## OH-terminated α-cristobalite SiO₂(101) with 4.9 single Si-OH groups per nm², band of the antisymmetric Hf-O stretch of O bonded to C and Hf (one mode per cell) at the reacting site after the step O-Hf(OMe)3* → O-HfH(OMe)2* + H2C=O (earlier: Hf(OMe)4 monomer binds at O-H and loses OMe as MeOH), 1.6 nm² cell
r2SCAN+rVV10 results
remark: the product may have lower forms
mean bond length ⟨r⟩ of the stretching bonds: 2.001 Å
interatomic force constant along the bond axis, from the Cartesian Hessian: 14.4 eV/Å²